* MnGeO4 (#65): HSE06 calculated least direct gap 3.00 eV, calculated band gap with spin-orbit coupling 2.53 eV
* TlTiTaO5 (Pnma): r2SCAN net magnetic moment 0.0 μB per atom
* FeCoAl2 (#139), neutral vacancy on the Fe sublattice (V_Fe): r2SCAN with the RPA's correction energy of a vacancy of Fe with the RPA's correction 0.11 eV
* Co21Zn2C6 (#225): PBEsol volume 9 Å³ per atom